First-principles data

When the reaction Al(CH3CH(CH2)CH3)I* → AlI* + CH3CH(CH2)CH3* on Al/Sc-terminated Al3Sc(111) is calculated with optB88-vdW//rev-vdW-DF2 (remark: this method puts whole depositions too far uphill), the energy of reaction with all species adsorbed separately is 0.51 eV.
We ran r2SCAN+rVV10//rev-vdW-DF2 on the reaction CH3C* → CH2C* + H* on Si-terminated tetragonal MoSi2(112) (remark: not checked against measurements; the surface itself rearranges) and found that its energy of reaction with all species adsorbed separately is 0.08 eV.
We ran rev-vdW-DF2 on AlH₂* → AlH* + H* on Mo(110) (remark: this method puts whole depositions too far uphill) and found that its energy of reaction with all species adsorbed separately is -0.22 eV.
When ring opening of adsorbed cyclo[C(CH₃)(O)CHCHCHCH] to CH₃C(O)CHCHCHCH* on Rh(111) is calculated with RPBE//rev-vdW-DF2 (remark: not checked against measurements), the energy of reaction with all species adsorbed separately is -0.23 eV.
We ran optB88-vdW//rev-vdW-DF2 on W(OH)Cl₄* dissociation into WCl₄* and OH* on W(110) (remark: this method puts whole depositions too far uphill) and found that its energy of reaction with all species adsorbed separately is -0.47 eV.
We ran RPBE//rev-vdW-DF2 on scission of surface-bound Ti(NH)F₄ into surface-bound TiF₄ and NH on the N/Ti termination of TiN(100) (remark: this method puts whole depositions too far uphill) and found that its energy of reaction with all species adsorbed separately is 0.79 eV.
When the reaction Zn-O + H2O → Zn-OH + H-O of one molecule with one Zn-O bond in InGaZnO₄ glass (at one 1.99 Å bond picked for a low product, with the attacked Zn bonded to 4 O, and the leaving O to 1 Ga, 1 Zn and 1 In at angles of 100° and 116° to the bond) is calculated with r2SCAN+rVV10 (remark: this method missed its lab check on reaction energies; a learned potential made the glass; other bonds change too; the search is unsure in glasses with a metal; the molecule falls apart with no barrier; includes a lasting rearrangement of the glass), the reaction energy relative to the gas-phase molecule and the pristine glass (negative = exothermic) is -0.66 eV.
We ran r2SCAN+rVV10 on the etch step *Ir + *Br → IrBr(g) (the Ir is an adatom, and takes Br from the terrace) on Ir(111) with 1.0 Br per nm² on its terrace (1.02 nm² cell) (remark: not checked against measurements; the open-shell product is less sure) and found that its ΔE_rxn including desorption of the products is 5.12 eV, its product desorption energy is 5.45 eV and its desorption energy of the gaseous product relative to its most stable adsorbed state found is 5.89 eV.
We ran rev-vdW-DF2//r2SCAN+rVV10 on the reaction SiMe3(NMe2) → C5H14NSi* + H* (by C-H scission; SiMe3(NMe2) = (dimethylamino)trimethylsilane) on clean (101̄0) surface of ruthenium (0.92 nm² surface unit cell) (remark: not checked against measurements; its electronic state is in doubt; r2SCAN+rVV10's magnetism here may be an artefact) and found that its energy change from isolated reactants to adsorbed products, surface annealed is -2.08 eV.
When SiClF₂(a) → SiClF(a) + F(a) on the Si-terminated (111) face of TiSi₂, Strukturbericht C54 is calculated with rev-vdW-DF2 (remark: not checked against measurements), the energy of reaction with all species adsorbed separately is 0.40 eV.
We ran r2SCAN+rVV10//rev-vdW-DF2 on CCHCHCO* → CCHCHC* + O* on Ni(111) (remark: not checked against measurements) and found that its energy of reaction with all species adsorbed separately is -0.48 eV.
We ran optB88-vdW//r2SCAN+rVV10 on the reaction MoF6 → MoF5* + F* (with one of the surface's OH pulled off it and onto the Mo, so that the unit has no bond to the surface) on amorphous MoO₃ with an OH density of 4.1 nm⁻², as a model of native Mo oxide (1.46 nm² surface unit cell) (remark: not checked against measurements; a product has no bond to the surface, and might desorb; one patch of a glass that a learned potential made) and found that its ΔE_rxn (separated reactants → adsorbed products) is -0.72 eV.
When the etch step (*O)(*Si)(*SiH)SiH + H(g) → (*O)(*SiH)SiH2 + *Si• (H• breaking the Si-Si back bond; O inserted in one of its back bonds) on H/Si(100)-(2×1) with H-Si-Si-H dimers (1.18 nm² supercell) is calculated with rev-vdW-DF2//r2SCAN+rVV10 (remark: not checked against measurements), the ΔE_rxn from isolated reactants to product is -1.59 eV.
We ran HSE06-D3(BJ)//r2SCAN+rVV10 on the reaction [C11H19O2]* + Hf(NMe2)4 → NMe2* + [C11H19O2]Hf(NMe2)3 (Hf(NMe2)4 = tetrakis(dimethylamido)hafnium) at a full inhibitor layer of 2,2,6,6-tetramethyl-3,5-heptanedione (enol) (bound by Hthd + OH* → C11H19O2* + H2O; 1.4 per nm²) on amorphous SiO2 with 4.1 OH per nm² (1.45 nm² cell) (remark: not checked against measurements; one patch of a glass that a learned potential made; the reference layer relaxed to a lower form; the slab has a lower form) and found that its ΔE_rxn (separated reactants → adsorbed products) is -1.13 eV and its reaction energy from the separated reactants to the separated products is -0.70 eV.
We ran ωB97M-V//r2SCAN+rVV10 on the reaction Ru(CO)3(tmm·H)* + H2 → Ru(CO)2(tmm·H)(H2)* + CO on hydroxylated monoclinic ZrO2(-111), with 4.5 bridging OH per nm², carrying the product of O-H* + Ru(tmm)(CO)3 → O-Ru(CO)3(tmm·H)* (1.33 nm² surface unit cell) (remark: not checked against measurements) and found that its ΔE_rxn (separated reactants → adsorbed products) is 0.36 eV, its reaction energy from the separated reactants to the separated products is 0.78 eV and its desorption energy of the gaseous by-product is 0.42 eV.
We ran r2SCAN+rVV10//rev-vdW-DF2 on the reaction Mo((CH3)3CNH)(NH3)* → Mo((CH3)3CN)(NH3)* + H* on Mo/N-terminated β-Mo2N(001) (remark: this method puts whole depositions too far uphill) and found that its energy of reaction with all species adsorbed separately is -0.22 eV.
We ran r2SCAN+rVV10//rev-vdW-DF2 on the reaction Ta((CH3)3CN)(CH3NCH2)(N(CH3)2)2* → Ta((CH3)3CN)(N(CH3)2)2* + CH3NCH2* on N-terminated ε-TaN(10-11) (remark: this method puts whole depositions too far uphill) and found that its energy of reaction with all species adsorbed separately is -2.34 eV.
We ran RPBE//rev-vdW-DF2 on the reaction Al(N(CH3)2)(Me-amd)* → Al(Me-amd)* + N(CH3)2* on Al/Rh-terminated RhAl(110) (Me-amd: N,N'-dimethylacetamidinate) (remark: this method puts whole depositions too far uphill) and found that its energy of reaction with all species adsorbed separately is 0.30 eV.
When the reaction MoO2Br2 → MoO2Br2* (in which the surface's Si-N bond parts) at a full inhibitor layer of acetylacetone (enol) (bound by Hacac + NH2* → C5H7O2* + NH3; 3.4 per nm²), less one molecule per cell, on amorphous Si₃N₄ with surface densities of 4.3 NH₂ and 4.3 NH per nm² (1.16 nm² surface unit cell) is calculated with r2SCAN+rVV10 (remark: not checked against measurements; its edge-sharing tetrahedra may be unusually reactive; one patch of a glass that a learned potential made; the slab has a lower form), the ΔE_rxn (separated reactants → adsorbed products) is -1.10 eV.
When the reaction Mo(C6H6)* → Mo(cyclo[CCHCHCHCHCH])* + H* on Si-terminated Mo3Si(110) is calculated with rev-vdW-DF2 (remark: this method puts whole depositions too far uphill), the energy of reaction with all species adsorbed separately is 0.54 eV.
When the ligand transfer F* + Hacac → acac* + HF, which hands acac to a top Al atom (originally bonded to 3 O and 3 F) on fluorinated α-Al2O3(0001), with 15.3 F per nm² (1.37 nm² cell) is calculated with RPBE//r2SCAN+rVV10 (remark: not checked against measurements; a surface atom is also pulled from its site), the reaction energy from the separated reactants to the adsorbed products, before desorption is 2.00 eV.
When the reaction CH3CH(CH2)NCHCNC(CH2)CH3* → CH3C(CH2)NCCHN* + CH3CHCH2* on Ni-terminated δ-Ni2Si(100) (axes b < a < c) is calculated with RPBE//rev-vdW-DF2 (remark: not checked against measurements), the energy of reaction with all species adsorbed separately is -0.77 eV.
When the reaction Si-CH3 + H2O → Si-OH + CH4 of one molecule with one Si-CH3 bond in hydrogenated amorphous SiCN with 39 atomic percent hydrogen (simulated as Si₃₆N₂₂C₂₈H₅₄) (at a typical Si–C linkage of 1.86 Å, target Si bonded to 2 N and 2 C, leaving C to 3 H and 1 Si, with Si–C–X angles of 110°, 110° and 113°) is calculated with rev-vdW-DF2 on r2SCAN+rVV10 geometries (remark: the same calculation in r2SCAN+rVV10 missed its lab check on reaction energies; the glass is a bond-switching model), the E(reacted glass) + E(gas-phase by-product) − E(pristine glass) − E(gas-phase reactant) is -1.11 eV.
We ran PBE0-D3(BJ) on r2SCAN+rVV10 geometries on the reaction Si-O + HCl → Si-Cl + H-O of one molecule with one Si-O bond in Si₂N₂O glass (3-bond average, typical sites) (remark: the same calculation in r2SCAN+rVV10 missed its lab check on reaction energies; a learned potential made the glass; many such bonds gave no path; at some sites the attacked bond doesn't fully break) and found that its reaction energy relative to the gas-phase molecule and the pristine glass (negative = exothermic) is 1.28 eV.